Simulation summary

| Compound | Symmetry | Method | Remark | min. optical phonon freq. at Γ (imag. as negative) [1/cm] |
|---|---|---|---|---|
| CoAl7 | P-6m2 | EAM (force field) | doubtful: it relaxed to a cell whose proportions differ from the given one's by over 8% | 41.42 |